DFT results

| Compound | Space group | Case | measured | Functional | Result |
|---|---|---|---|---|---|
| Zr2TeBr2 | P63/mmc | - | - | r²SCAN+D4 | density 6.18 g/cm3; decomposition energy (negative if stable) 26 meV atom⁻¹; DOS(E_F) 0.08 per eV per atom |
| Bi2IrSe5 | P2/m | - | - | r²SCAN+rVV10 | density 8.15 g/cm3; decomposition energy (negative if stable) 100 meV atom⁻¹; cohesive energy 3.60 eV/atom; DOS(E_F) 0.03 per eV per atom |
| ScTaO3S | C2/m | - | - | r²SCAN+rVV10 | density 6.48 g/cm3; decomposition energy (negative if stable) 90 meV atom⁻¹; cohesive energy 6.98 eV/atom |
| FeO2 | C2/m | - | - | r²SCAN+U+rVV10 | density 4.82 g/cm3 |
| LiZrNTe | P3m1 | - | - | r²SCAN+rVV10 | density 5.43 g/cm3; decomposition energy (negative if stable) 309 meV atom⁻¹; cohesive energy 4.92 eV/atom; DOS(E_F) 0.20 per eV per atom |
| Sr2AlIrS5 | Pca21 | - | - | r2SCAN | density 4.76 g/cm3; decomposition energy (negative if stable) 101 meV atom⁻¹; cohesive energy 4.75 eV/atom |
| FeRuO4 | P21/c | - | - | r2SCAN | density 5.91 g/cm3; cohesive energy 5.05 eV/atom |
| La3Sn | Cmcm | - | - | r2SCAN | density 6.86 g/cm3; decomposition energy (negative if stable) 6 meV atom⁻¹; cohesive energy 4.30 eV/atom; DOS(E_F) 0.78 per eV per atom |
| GaTi2SiN5 | P21/m | - | - | r2SCAN | density 4.62 g/cm3; decomposition energy (negative if stable) 115 meV atom⁻¹; cohesive energy 5.78 eV/atom |
| BaMn3S4 | Pbcm | - | - | r2SCAN | density 3.52 g/cm3; decomposition energy (negative if stable) 36 meV atom⁻¹; cohesive energy 4.37 eV/atom |
| FeMoO4 | Cmmm | - | FeMoO4 (β (MnMoO4 type, monoclinic), C2/m): density = 4.368 g/cm³ (X-ray density) | r²SCAN+U | density 5.50 g/cm3; decomposition energy (negative if stable) 4 meV atom⁻¹ |
| Li5(B2H7)2(BH4)3 | Cmmm | - | - | r2SCAN | density 0.66 g/cm3; decomposition energy (negative if stable) 32 meV atom⁻¹; cohesive energy 3.23 eV/atom |
| BiRhRuO6 | P312 | - | - | r2SCAN | density 7.51 g/cm3; decomposition energy (negative if stable) 41 meV atom⁻¹; cohesive energy 4.53 eV/atom; DOS(E_F) 0.51 per eV per atom |
| CrSn2O6 | P21212 | - | - | r²SCAN+U+rVV10 | density 6.43 g/cm3; decomposition energy (negative if stable) 33 meV atom⁻¹; DOS(E_F) 0.06 per eV per atom |
| Be3Zn3P4 | Pmm2 | - | - | PBEsol | density 3.71 g/cm3; decomposition energy (negative if stable) 39 meV atom⁻¹ |
| Sr4Ru2WO12 | R-3 | - | - | r2SCAN | density 6.35 g/cm3; decomposition energy (negative if stable) 21 meV atom⁻¹; cohesive energy 5.63 eV/atom |
| Co2Be | I4/mmm | - | - | r2SCAN | density 7.48 g/cm3; decomposition energy (negative if stable) 12 meV atom⁻¹; cohesive energy 4.52 eV/atom; DOS(E_F) 0.49 per eV per atom |
| ZrTaVO7 | P2/c | - | - | r²SCAN+rVV10 | density 5.23 g/cm3; cohesive energy 6.99 eV/atom |
| Al5Ta4O9 | P-3 | NSP calculation | - | r2SCAN | density 8.73 g/cm3; cohesive energy 6.72 eV/atom; DOS(E_F) 0.251 per eV per atom |
| Cu2Zn | Fm-3m | - | - | r2SCAN | density 8.80 g/cm3; decomposition energy (negative if stable) 11 meV atom⁻¹; cohesive energy 3.16 eV/atom; DOS(E_F) 0.23 per eV per atom |
| Ti2SiN4 | R-3 | - | - | r2SCAN | density 3.40 g/cm3; decomposition energy (negative if stable) 169 meV atom⁻¹; cohesive energy 6.14 eV/atom |
| BiSbCl8 | Pnma | - | - | rev-vdW-DF2 | density 3.45 g/cm3; decomposition energy (negative if stable) 23 meV atom⁻¹ |
| SrW5Si3 | Pmma | - | - | r2SCAN | density 11.30 g/cm3; decomposition energy (negative if stable) 66 meV atom⁻¹; cohesive energy 6.34 eV/atom; DOS(E_F) 0.37 per eV per atom |
| Pt2TcO6 | P-31m | - | - | r2SCAN | density 10.06 g/cm3; decomposition energy (negative if stable) 81 meV atom⁻¹; cohesive energy 4.75 eV/atom |